Simulation summary

r2SCAN run on rhombohedral Sr2Pd6GaAs [R-3m] finished: mean Bader charge (Sr) = 1.46 e, mean Bader charge (Pd) = -0.53 e, mean Bader charge (Ga) = 0.45 e, mean Bader charge (As) = -0.18 e